{"compound": "V_O near an interface of HfO₂/SiO₂/Si(001)", "system": "first SiO₂/a-HfO₂ interface (no. 2), 1.1 Å inside the HfO₂, site coordination 3 Hf", "method": "r2SCAN meta-GGA", "remark": "one site in one model; a metastable level in HSE06; the same calculation in HSE06 missed its lab check", "thermodynamic transition level ε(+1/0) relative to the Si valence band maximum [eV]": 0.70}
{"compound": "an N vacancy near the interface of Si3N4 on Si(111)", "system": "2.9 Å into the amorphous Si3N4 from interface 2, at a site bonded to 3 Si", "method": "r2SCAN meta-GGA", "remark": "one site in one model; one charge is only metastable; the same calculation in HSE06 missed its lab check", "thermodynamic transition level ε(+1/0) relative to the Si valence band maximum [eV]": 0.89}